Calculated properties

Formula; Symmetry; System; Functional; Remark; Result
2×1-reconstructed Si0.5Ge0.5(100) surface, one F per dimer atom; -; etch step (*Ge)(*GeF)(*Si)SiF + H(g) → (*Ge)(*Si)SiHF + *GeF• (H• breaking the Si-Ge dimer bond, from the Si side), at a site where one Si atom starts bonded to F at 1.59, Si at 2.36, Ge at 2.39, Ge at 2.47 Å, 1.22 nm² cell; r2SCAN+rVV10; "not checked against measurements; one random arrangement of the alloy"; reaction energy from the separated reactants to the product -1.93 eV
hydroxylated m-ZrO2(-111), bridging OH coverage 4.5 nm⁻²; -; "reaction O-[C3H9Si]* + Hf(NMe2)4 → O-Hf(NMe2)3* + [C3H9Si]NMe2 (Hf(NMe2)4 = tetrakis(dimethylamido)hafnium) at a full inhibitor layer of (dimethylamino)trimethylsilane (bound by SiMe3(NMe2) + H* → SiC3H9* + C2H7N; 3.0 per nm²), 1.33 nm² cell, gas at 10 Pa"; transition-state theory on HSE06-D3(BJ)//r2SCAN+rVV10; "not checked against measurements; from a constrained structure, not a true saddle; the final products' energy is unknown; with estimated vibrations"; "log10 of the net rate per site in s⁻¹ at 150 °C, for this reaction in the absence of competing ones -49.8; log10 of the net rate per site in s⁻¹ at 250 °C, for this reaction in the absence of competing ones -41.9; log10 of the net rate per site in s⁻¹ at 350 °C, for this reaction in the absence of competing ones -36.5"
cubic boron nitride; F-43m, #216; sodium interstitial migration, path: the lowest for long-range travel, charge +1; r²SCAN; not checked against measurements; "ΔP_min, lowest principal value of the transition-state elastic dipole tensor less the orientational average of the ground-state one (P > 0 for expansion) -20.8 eV; ΔP2 (ΔP1 ≤ ΔP2 ≤ ΔP3), principal values of the saddle-point elastic dipole minus the orientation-averaged ground-state dipole, positive = expansive 23.3 eV; max. principal value of the migration dipole tensor, transition state minus orientational average of the ground state (> 0 for expansion) 23.3 eV"
amorphous mixed oxide of indium, gallium and zinc in the atomic proportions 10:1:1; -; "O atom (bonded to 3 In; 3.56 Å from the defect) at an O vacancy holding one H (charge -1; as H on metal; the missing O was bonded to 3 In and 1 Zn; nearest metals In at 1.7 Å, In at 2.0 Å, In at 2.3 Å, In at 3.5 Å and In at 3.9 Å)"; r²SCAN; "not checked against measurements; a learned potential made the glass; it may ionize in a larger cell; metals trap two of the electrons, and in HSE06 such forms are almost never as stable as charge +1; without the cell's charged background, about 0.2 eV higher per unit of positive charge; with the core hole its sign may differ"; "initial-state chemical shift of the O 1s binding energy from its mean in the defect-free film -0.62 eV; initial-state O 1s core-level binding energy shift relative to the same atom in the defect-free structure 0.05 eV"
interstitial H in amorphous In-Ga-Zn-O with an In:Ga:Zn atomic ratio of 5:1:3; -; 168-atom sample no. 5, Fermi level at the conduction band minimum, against ½H2; HISS; "a learned potential made the glass; the activation energy is too high, to judge by measurements"; combined formation (lowest) and long-range migration energy, E_f + Eb, in the +1 charge state 0.31 eV
gaseous ZrCl(NMe2)2; -; name: chlorobis(dimethylamido)zirconium; ωB97X-D3(BJ); -; zero-point energy 4.488 eV
a-InGaZnO4 (low density, 5.24 g/cc); -; "O atom (bonded to 1 Ga and 2 Zn; 2.43 Å from the defect) at an O vacancy (charge +2; the missing O was bonded to 2 Ga and 1 Zn; nearest metals Ga at 1.8 Å, Ga at 2.0 Å, Zn at 2.3 Å, Zn at 3.0 Å and Zn at 3.7 Å)"; r²SCAN; "such values missed their lab check; a learned potential made the glass; includes a lasting rearrangement of the glass"; "¹⁷O C_Q -5.08 MHz; asymmetry ηQ of the quadrupole coupling tensor 0.89"
dissociation of adsorbed Ta(HBr)NBr2 to adsorbed TaNBr2 and HBr on N-terminated ε-TaN(10-11); -; -; RPBE//rev-vdW-DF2; no saddle, as the path falls straight to the products; activation energy along the proposed path, from the adsorbed reactant 0.00 eV
an isolated pair of neutral He and Cl atoms; -; lowest electronic state found, relative to the separate atoms; scalar-relativistic Hartree-Fock; not checked against measurements; "V(r = 0.6 Å) 68.65 eV; V(r = 0.7 Å) 40.83 eV; V(r = 0.8 Å) 25.98 eV; V(r = 0.9 Å) 17.88 eV; V(r = 1 Å) 12.79 eV; V(r = 1.1 Å) 9.303 eV"
α-quartz germanium dioxide; -; oxygen vacancy (VO), charge +1, spin 1/2, about C1 symmetry, nucleus: O with 2 Ge at 1.74 Å, 4.43 Å from the atom with the most spin; HSE06; this charge is never the stable one; "isotropic part of the ¹⁷O hyperfine tensor -7.84 MHz; ¹⁷O dipolar hyperfine coupling T (A∥ = a_iso + 2T) -1.02 MHz; ¹⁷O CQ -7.70 MHz; asymmetry of the EFG tensor 0.55; spin-up minus spin-down electron count in the atom's Voronoi cell 0.006 electrons; integrated s spin density inside the atomic PAW sphere 0.001 electrons"
organosilicate glass (SiCOH) with one methyl group to each Si (modelled as Si22C22O33H66); -; one CH4 molecule, at one cell's bottleneck, centred 1.76 Å from the nearest atom of the undisturbed glass, closest contact H to H 2.08 Å; PBE0-D3(BJ) on r2SCAN+rVV10 geometries; "not checked against measurements; the glass is a bond-switching model; the gas only turns or shifts at the saddle; a lower path may be missing; the top is approximate, as no saddle converged"; "permeation activation energy EP (maximum along the most favorable pathway through the glass, measured from the free gas) 0.55 eV; Ea for diffusion (highest transition state on the easiest route through the glass vs. the most stable site) 0.78 eV"
hydroxylated (101) face of α-cristobalite (SiO2) bearing 4.9 Q³ silanols per nm²; -; etch step (*O)3Si(SH) + H2O(g) → (*O)3Si(OH) + H2S(g) (H2O replacing SH), 1.63 nm² cell; rev-vdW-DF2//r2SCAN+rVV10; "r2SCAN+rVV10 missed its lab check on barriers; a higher saddle may lie on the way"; "ΔE‡ relative to the adsorbed reactants 1.31 eV; ETS (relative to separated reactants) 0.61 eV; reverse barrier height measured from the adsorbed product state 1.38 eV"
anosovite-type tantalum(V) nitride; -; carbon interstitial (C(i)), with the pure elements as reservoirs; r2SCAN with HSE06 band edges; "a lower state may be missing; not checked against measurements"; "defect formation energy at mid-gap 0.82 eV; equilibrium charge state for a mid-gap Fermi level 4 e"
the reaction CH3C(O)2CHC(CH3)O* → acac* + O* on Ru(10-15); -; acac: acetylacetonate; harmonic transition-state theory on RPBE//rev-vdW-DF2; -; "log10(kf/s⁻¹) at 200 °C 12.0; log10(kf/s⁻¹) at 300 °C 12.3; log10(kf/s⁻¹) at 400 °C 12.5; log10 of the reverse rate constant in s⁻¹ at 300 °C, per site at unit coverages -3.2"
single Ru atom on a pristine 2D InSe sheet, one monolayer thick and freestanding; -; -; HSE06+rVV10 on r2SCAN+rVV10 geometries; the same calculation in r2SCAN+rVV10 missed its lab check; Eb at the lowest-energy site, relative to the free atom (positive = bound) 4.42 eV
P21/c monoclinic phase of Hf0.5Zr0.5O2 with Sc dopants at 12.5% of cation sites and charge-neutralizing O vacancies at 3.12% of sites; -; stress-free, one quasi-random Hf14Zr14Sc4O62 cell; r²SCAN; -; "mean static dielectric constant at fixed strain 18.2; smallest principal value of εr^S (static) 15.7; median principal value of the static relative permittivity tensor, constant strain 19.1; largest eigenvalue of the static dielectric tensor at fixed strain 19.9"
T-phase (P42/nmc) HfO2 (110) film with 8 layers of metal ions and vacuum on both sides; -; indexed on a 3.6 × 3.6 × 5.2 Å cell, with 2 × (O replaced by 2 F) on each face per 26 Å² cell; r2SCAN+rVV10; "not checked against measurements; it may have no barrier to the lower form; only metastable"; "cation layer 1 effective coordination number (layers numbered from the higher-vacuum-level side) 6.9; cation layer 2 effective coordination number (layers numbered from the higher-vacuum-level side) 6.8; cation layer 3 effective coordination number (layers numbered from the higher-vacuum-level side) 6.8; cation layer 4 effective coordination number (layers numbered from the higher-vacuum-level side) 6.7; cation layer 5 effective coordination number (layers numbered from the higher-vacuum-level side) 6.8; cation layer 6 effective coordination number (layers numbered from the higher-vacuum-level side) 6.8"
reaction Rh(acac)(CO)2* → Rh(CH3C(O)CHC(CH2)O)(CO)2* + H* on Rh(211); -; acac: acetylacetonate; RPBE//rev-vdW-DF2; this method puts whole depositions too far uphill; reaction energy at infinite separation of the adsorbed species 0.03 eV
hydroxylated wurtzite ZnO(0001), with 5.6 bridging OH per nm², after adsorbing 0.9 HF per nm²; -; 1.08 nm² cell; r2SCAN+rVV10; "a rebuilt layer, which a real surface needn't reach; the polar slab has an unscreened field"; number of cleaved back bonds in the supercell 7
orthorhombic ZrPdSi; Pnma, #62; r2SCAN structure, axes b < a < c; PBEsol + Boltzmann transport with a constant mean free path; the same calculation in r2SCAN missed its lab check; "effective carrier density derived from the magnitude of the averaged Hall coefficient at 295 K 0.347 ×10²² cm⁻³; ratio of Hall mobility to mean free path (in nm) at 295 K 1.33 cm²/Vs"
YAl3N4; Cm; Co on Al's site, an ordered alloy, on the 2a site with 4 N neighbours at a mean 1.96 Å, with the pure elements as reservoirs; HSE06; "a hybrid suits this metal reservoir poorly; not checked against measurements"; "defect formation energy at mid-gap 2.83 eV; equilibrium charge state for a mid-gap Fermi level -1 e; energy of formation for net charge +2 with the electron chemical potential at the VBM 2.84 eV; energy of formation for net charge +1 with the electron chemical potential at the VBM 3.09 eV; energy of formation for net charge 0 with the electron chemical potential at the VBM 3.38 eV; energy of formation for net charge -1 with the electron chemical potential at the VBM 4.70 eV"
clean W(110); -; ordered monolayer of the phosphonic acid C8H19O3P (R-PO(OH)2 → RPO3H* + ½ H2, R = octyl), 4.04 molecules per nm², 2 per cell; BEEF-vdW on rev-vdW-DF2 geometries; "this kind of calculation missed its lab check; such changes were mostly too negative"; work function shift ΔΦ on coating -2.80 eV
amorphous mixed oxide of indium, gallium and zinc in the atomic proportions 2:1:2; -; Zn atom (bonded to 4 O at 1.94 to 2.08 Å) (the higher in coupling of 2 such), defect-free, quenched sample 1; r²SCAN; "such values missed their lab check; a learned potential made the glass"; "⁶⁷Zn quadrupolar coupling constant C_Q 28.5 MHz; asymmetry ηQ of the quadrupole coupling tensor 0.86"
tetragonal (P42/nmc) ZrO2 co-doped with Y on 6.25% and Ti on 3.12% of the cation sites, with compensating vacancies on 1.56% of the O sites; -; stress-free, one quasi-random Zr29Y2TiO63 cell; HSE06 on r2SCAN+rVV10 geometries; the same calculation in r2SCAN+rVV10 missed its lab check; energy relative to the polar orthorhombic Pca2_1 phase -7.5 meV per formula unit
aqueous conversion of [Ni(C3H2O4)2(H2O)2]²⁻ (octahedral, triplet, ligand bound by 4 carboxyl O) to [Ni(C3H2O4)2(H2O)3]²⁻ (octahedral, triplet, ligand bound by 3 carboxyl O); -; "balanced by liquid water; ligand, in any protonation state: malonate"; r2SCAN-D4/SMD//B3LYP-D4 with no outer waters; not checked against measurements; standard Gibbs energy change at 25 °C 19.0 kJ mol⁻¹
an isolated pair of neutral Ca and Zr atoms; -; lowest electronic state found; scalar-relativistic r2SCAN; -; "E_HOMO at R = 1.2 Å -4.14 eV; E_HOMO at R = 1.3 Å -3.51 eV; E_HOMO at R = 1.4 Å -3.02 eV; E_HOMO at R = 1.5 Å -2.70 eV; E_HOMO at R = 1.6 Å -2.52 eV; E_HOMO at R = 1.8 Å -2.45 eV"
amorphous mixed oxide of indium, gallium and zinc in the atomic proportions 4:2:3; -; O atom (bonded to 2 Ga and 1 Zn at 1.80 to 1.98 Å), defect-free, quenched sample 3; r2SCAN with semicore states; "such values missed their lab check; a learned potential made the glass"; ¹⁷O C_Q 5.42 MHz
cubic Na2CdPb; F-43m, #216; r2SCAN structure; LAK + Boltzmann transport with a constant mean free path; not checked against measurements; "transverse Lorentz-force magnetoresistance Δρ/ρ (mean over three axes, B × MFP = 100 T nm) 4.5 %; transverse Lorentz-force magnetoresistance Δρ/ρ (mean over three axes, B × MFP = 1000 T nm) 180 %; longitudinal orbital MR (three-axis average, field × mean free path = 100 T nm) 4.0 %; longitudinal orbital MR (three-axis average, field × mean free path = 1000 T nm) 87 %"
amorphous gallium zinc oxide with an atomic Ga:Zn ratio of 2:1; -; O atom (of those within 4 Å) whose 1s level changes most at an O vacancy holding one H (charge +1); r²SCAN; "such values missed their lab check; a learned potential made the glass; some sites include a lasting rearrangement of the glass"; "mean absolute nuclear quadrupole coupling constant C_Q of oxygen-17 across 6 sites 4.73 MHz; minimum absolute nuclear quadrupole coupling constant C_Q of oxygen-17 among 6 sites 2.45 MHz; greatest magnitude of C_Q = e²qQ/h for ¹⁷O among 6 sites 6.46 MHz; 1σ spread in the magnitude of C_Q(¹⁷O) across 6 sites 1.65 MHz"
silicon-doped ZrO2, antipolar orthorhombic phase (Pbca), dopant concentration 6.25% of cation sites; -; clamped to the polar phase's (111) plane at -3% biaxial strain, in its own lowest orientation, one quasi-random Zr30Si2O64 cell; r²SCAN; not checked against measurements; computed band gap Eg (counting any defect levels) 4.04 eV
Zr-site Cu in free-standing 1T-ZrS2 single layer; -; -; r2SCAN+rVV10 + SOC; such values missed their lab check; "(+/2+) double donor level above the valence band -0.26 eV; (+/2+) double donor level below the conduction band 1.75 eV; (+2/+1) transition level referenced to vacuum -7.01 eV; (0/+) donor level above the valence band 0.53 eV; donor ionization energy (0/+) 0.96 eV; (+1/0) transition level referenced to vacuum -6.23 eV"
an isolated pair of neutral Ti and Pb atoms; -; lowest electronic state found, head-on collision, by centre-of-mass energy; scalar-relativistic LDA; not checked against measurements; "distance of closest approach at 300 eV 0.890 Å; distance of closest approach at 1000 eV 0.650 Å; distance of closest approach at 3000 eV 0.4631 Å"